First-principles data

Mg2Pd3Sn(11-20) (space group P-3m1), 11.3-Å-thick slab by GGA-PBEsol => WF 4.32 eV
Pd8SnAs2(100) (space group P-1), 13.4-Å-thick slab by GGA-PBEsol => surface formation energy 1.32 J m-2